DFT results

Q: What does DD-PBE0 on HSE06 geometries give for the Fe_Ga-Be_i associate in gallium nitride (GaN) (charge +2, spin 5/2, about Cs symmetry, nucleus: Ga with 4 N at 1.93 to 1.95 Å, 3.2 Å from the atom with the most spin)?
A: The e²qQ/h for ⁶⁹Ga is -5.87 MHz and the Voronoi spin population of the atom is 0.012 electrons.

Task: estimate the DFT (r2SCAN) result for Mo substituting for Co at the coincidence interface of Si-terminated CoSi2(111) with β-Si3N4(0001) (one solute atom per 0.49 nm², matched at 4:1 surface cells, rotated by 0°, Si3N4 strained by -1.2% and -1.2%) (remark: not checked against measurements; an idealized interface, with no sites tried inside the Si3N4; depends on the coverage, as the cell is narrow).
Answer: segregation energy from its most stable form, off the lattice sites beside an empty Co site, in bulk CoSi2 (negative if bound) (most stable site) -1.30 eV

Task: estimate the B3LYP-D4/C-PCM result for the first transition structure for aqueous F⁻ scission of the Si-Si bond of the silicon cluster model SiH(SiH3)2-SiH3 (no further explicit waters, etchant at 1 mol/L, associative path; at this point: Si-F forms).
Answer: internuclear distance of the scissile Si–Si bond to the leaving group 2.328 Å, magnitude of the imaginary vibrational frequency 82 1/cm, interatomic distance r(Si-F) for the developing bond 2.276 Å and angle of the bond being formed to the leaving-group bond 74 degrees

Q: What does rev-vdW-DF2 give for the reaction Rh(C2H4)2(acac)* → Rh(C2H4)(acac)* + C2H4* on Rh(211) precovered with 5.6 CH3 per nm² (1.78 nm² cell, acac: acetylacetonate) (remark: DFT didn't follow the whole path)?
A: The transition-state Rh–C bond length for the bond being broken is 2.65 Å, the absolute value of the transition-state imaginary frequency, frozen slab is 22 1/cm, the net charge on the adsorbate at the saddle point (Bader partitioning) is -0.26 e and the ZPE(TS) − ZPE(reactant state) is -0.04 eV.

Task: estimate the r2SCAN+rVV10 result for Y/V co-substituted Pca2₁ ZrO2 (Y on 6.25% of cation sites, V on 6.25% of cation sites) (zero stress, one Zr28Y2V2O64 special quasirandom structure (SQS)).
Answer: average transverse effective charge Z*_T of Y 4.08 e, average transverse effective charge Z*_T of Zr 5.41 e, average transverse effective charge Z*_T of V 5.61 e and average transverse effective charge Z*_T of O -2.67 e

Q: What does optB86b-vdW on r2SCAN geometries give for Be on C's site in WC in P-6m2 (remark: not checked against measurements)?
A: The solution energy of Be relative to bulk Be and diamond is 3.60 eV.

Q: What does HSE06 (partly with r2SCAN force constants) + T-matrix and Boltzmann transport give for the point defect P_N in beta-silicon nitride (6h N site, charge -2, P relaxed off-centre, no free-carrier scattering, 1×10²⁰ cm⁻³, direction-averaged) (remark: the same calculation in r2SCAN missed its lab check on dopants that give free carriers; the defect's scattering is probably a little low; this method makes the pure crystal's conductivity far too high; a defect's relative effect may be much too large)?
A: The lattice thermal conductivity suppression (1 − κ_L/κ_L,0) at room temperature is 61 %.

Q: What does hybrid DFT (HSE06) give for the point defect Mn_La in hexagonal lanthanum oxide in P-3m1 (charge +2, spin 1, about C3v symmetry, nucleus: La with 7 O at 2.35 to 2.73 Å, 4.03 Å from the atom with the most spin, mean of 6 alike) (remark: hardly checked against measurements for such a metal; the isotropic part lacks core polarization)?
A: The isotropic HFCC for lanthanum-139 is 0.92 MHz and the lanthanum-139 axial hyperfine parameter b (with A∥ = a + 2b) is -0.39 MHz.